| formula | symmetry | case | functional | remark | substitution energy [eV] |
|---|---|---|---|---|---|
| Cs2AgBiBr6 | I4/mmm | I substituting for Br, 1 in 18 | MACE-MPA-0 (machine-learned potential) | - | 0.48 |
| monoclinic LaVO$_{4}$ | - | $\mathrm{Hf_{V}}$, substituted fraction x = 1/4 | r²SCAN+rVV10 | - | 1.20 |
| Ga$_{7}$AlN$_{5}$P$_{3}$ | P3m1 | $\mathrm{O_{N}}$ (site 5 of 5), substituted fraction x = 1/15 | r2SCAN | - | -1.24 |
| Ga2AlBP4 | P3m1 | Si substituting for P (next to 1 Al and 3 Ga), 1 in 16 | HSE06 | - | 2.23 |
| ordered Cd$_{0.75}$Hg$_{0.25}$S | P$\bar{4}$3m | $\mathrm{Al_{Hg}}$, substituted fraction x = 1/4 | PET-MAD-S 1.6 (machine-learned potential) | - | -2.23 |
| Mg$_{2}$ScZn intermetallic | P4mm | $\mathrm{Al_{Zn}}$, substituted fraction x = 1/8 | LDA | doubtful: it includes the strain energy of another functional's geometry | 0.09 |
| CoCuSn$_{4}$ intermetallic | P4/mmm | $\mathrm{Ni_{Cu}}$, substituted fraction x = 1/4 | PET-OMat-S (machine-learned potential) | - | -0.58 |
| Ni$_{2}$In$_{3}$ intermetallic | P$\bar{3}$m1 | $\mathrm{Sb_{Ni}}$, substituted fraction x = 1/12 | HSE06 | doubtful | 2.16 |
| Ag$_{2}$In$_{2}$S$_{3}$Te | C2 | $\mathrm{As_{S}}$ (site 2 of 2), substituted fraction x = 1/12 | r²SCAN+rVV10 | doubtful: it includes the strain energy of another functional's geometry | 1.68 |
| ordered Hg$_{0.5}$Zn$_{0.5}$Se | P$\bar{4}$m2 | $\mathrm{Br_{Se}}$, substituted fraction x = 1/16 | HSE06 | doubtful: it includes the strain energy of another functional's geometry | 0.77 |
| trigonal Na$_{3}$InCl$_{6}$ | - | $\mathrm{Te_{Cl}}$, substituted fraction x = 1/24 | r2SCAN | - | 3.17 |
| chalcopyrite AgAlS$_{2}$ | - | $\mathrm{Hg_{Al}}$, substituted fraction x = 1/8 | PBEsol | - | 3.39 |